## YPd3 (111) (Pm-3m)/Ba3Nb2O8 (0001) (R-3m)
r2SCAN+rVV10 results
remark: this method failed a lab check: work of separation
work of separation: 1.21 J/m²

## β-Ga2O3/β-Al0.75In0.5Ga0.75O3 heterojunction, coherently strained to (010)-oriented β-Al0.75In0.5Ga0.75O3
a dielectric-dependent hybrid+SOC results
remark: this method failed a lab check: barrier for holes
hole barrier from the first layer into the second: 0.0212 eV

## Pmmn CuTe(001) on P4/mmm TiAlN2(001) [rock salt (100)]
r2SCAN+rVV10 results
work of separation: 1.25 J/m²
shortest distance across: 2.91 Å
contact potential: 3.06 eV

## tetragonal Cu1 Ga3 P2 Te2 [P-4m2]
r2SCAN results
bulk modulus: 69 GPa

## a-Al0.7Pr0.3O1.5 on top of GaN
dielectric-dependent PBE0 results
remark: a learned potential made the glass; 4f levels left out
theoretical insulator gap: 6.40 eV

## tetragonal Cu5 La4 Sb8 [P4mm]
r2SCAN+rVV10 results
work of adhesion to Mg(0001) by r2SCAN+rVV10: 1.02 J/m²
wetting ratio with Mg(0001) by r2SCAN+rVV10: 0.723

## SrGa4 (101) (I4/mmm)/Ta3AlC2 (0001) (P6_3/mmc)
r2SCAN+rVV10 results
work of separation: 3.54 J/m²
shortest distance across: 2.57 Å
contact potential: -0.787 eV

## Al (111) (Fm-3m)/ZnSiO3 (100) (C2/c)
r2SCAN+rVV10 results
remark: this method failed a lab check: work of separation
work of separation: 1.65 J/m²

## Mo0.25W0.75Te2 on PbI2
r2SCAN+rVV10 with HSE06 band edges results
remark: this method failed a lab check: barrier for holes
hole barrier from the lower sheet into the upper: -1.96 eV

## Au (111) (Fm-3m)/ZnCr2O4 (111) (Fd-3m), coincidence cell 3
r2SCAN+rVV10 results
remark: this method failed a lab check: work of separation
work of separation: 0.842 J/m²

## TaN (10-10) (P-6m2) on top of AlInN2 (010) (Pmc2_1) [wurtzite (10-10)]
r2SCAN+rVV10 with HSE06 band edges results
remark: this method failed a lab check: a barrier's change between two metals on one substrate
electron barrier: -0.0635 eV
hole barrier: 2.58 eV

## SrBi2Ta2O9 (100) (Cmc2_1)/NdAlO3 (01-12) (R-3c)
r2SCAN+rVV10 results
shortest distance across: 2.11 Å

## GaAs/In0.0625Al0.1875Ga0.75As on GaAs(001)
HSE06+SOC results
electron barrier from the first layer into the second: 0.0745 eV
hole barrier from the first layer into the second: 0.0771 eV
theoretical first layer's gap: 1.30 eV
theoretical second layer's gap: 1.46 eV

## Im-3m Mo(100) on Fm-3m LiF(100)
r2SCAN+rVV10 results
shortest distance across: 2.51 Å
interface dipole: 2.07 eV

## BiOCl/ZrNI van der Waals heterostructure
r2SCAN+rVV10 with HSE06 band edges results
remark: this method failed a lab check: barrier for holes
hole barrier from the lower sheet into the upper: 2.83 eV

## ZnCdSe (31.25% Zn)/Cd0.875Mg0.125S0.625Se0.375 heterojunction, coherently strained to (001)-oriented InP
HSE06+SOC results
electron barrier from the first layer into the second: 0.0152 eV
hole barrier from the first layer into the second: 0.388 eV
theoretical first layer's gap: 1.56 eV
theoretical second layer's gap: 1.96 eV

## film of BaO2 (001) (I4/mmm) on Si3N4 (10-10) (P6_3/m)
r2SCAN+rVV10 with HSE06 band edges results
valence offset (film less substrate): 0.0380 eV
conduction offset (film less substrate): -1.90 eV

## Fe3Ti in contact with a-Al2O3
r2SCAN with HSE06 band edges results
remark: a learned potential made the glass; doubtful
hole barrier: 4.26 eV

## Sn (100) (I4_1/amd)/Sb2Te3 (0001) (R-3m)
r2SCAN+rVV10 results
remark: this method failed a lab check: work of separation
work of separation: 0.430 J/m²

## Hf2CN [P4/mmm]
r2SCAN+rVV10 results
work of adhesion to sapphire(0001) by r2SCAN+rVV10: 1.51 J/m²
wetting ratio with sapphire(0001) by r2SCAN+rVV10: 0.36

## Ru5Si3 (010) (Pbam)/MgTiO3 (01-12) (R-3)
r2SCAN+rVV10 results
shortest distance across: 2.06 Å
interface dipole: 0.307 eV

## TbZn (110) (Pm-3m)/LuPd (110) (Pm-3m)
r2SCAN+rVV10 results
work of separation: 2.75 J/m²
shortest distance across: 3.00 Å
contact potential: 0.131 eV

## Pm-3m SrTiO3(100) on P3m1 CuScS2(11-20)
r2SCAN+rVV10 with HSE06 band edges results
valence offset (film less substrate): -2.55 eV
conduction offset (film less substrate): -1.06 eV

## film of RbLuSe2 (0001) (R-3m) on MgCl2 (0001) (P-3m1)
r2SCAN+rVV10 with HSE06 band edges results
valence offset (film less substrate): 6.98 eV
conduction offset (film less substrate): 2.63 eV

## SnSe (010) (Cmcm)/SrSi6N8 (100) (Imm2)
r2SCAN+rVV10 results
work of separation: 0.791 J/m²
shortest distance across: 2.12 Å
interface dipole: -0.267 eV

## In0.1875Ga0.8125N/GaN on GaN(0001)
HSE06+SOC results
electron barrier from the first layer into the second: 0.532 eV
theoretical first layer's gap: 2.39 eV
theoretical second layer's gap: 3.22 eV

## P-3m1 Mg3Nb6O11(11-20) on I-42d CuGaS2(110)
r2SCAN+rVV10 results
work of separation: 1.12 J/m²
shortest distance across: 1.88 Å
interface dipole: -1.80 eV

## GeI2/PtSTe van der Waals heterostructure
HSE06 with r2SCAN's spin-orbit shift results
theoretical lower sheet's gap: 1.23 eV
theoretical upper sheet's gap: 2.66 eV

## SiGe (001)/LaSi interface
r2SCAN with HSE06 band edges results
remark: this method failed a lab check: a barrier's change between two nitrides or other such compounds on Si or Ge
electron barrier: 0.436 eV
hole barrier: 0.598 eV

## SnF3 (100) (Fm-3m)/LiBr (100) (Fm-3m)
r2SCAN+rVV10 results
work of separation: 0.371 J/m²
shortest distance across: 1.96 Å
interface dipole: -0.214 eV

## CuTe (001) (Pmmn) on top of PbBrF (001) (P4/nmm)
r2SCAN+rVV10 with HSE06 band edges results
remark: this method failed a lab check: a barrier's change between two metals on one substrate
electron barrier: 0.708 eV
hole barrier: 2.55 eV

## Pm-3m PbTiO3(110) on Cmc21 Sr2Nb2O7(010)
r2SCAN+rVV10 results
work of separation: 1.06 J/m²
shortest distance across: 2.42 Å
interface dipole: 0.282 eV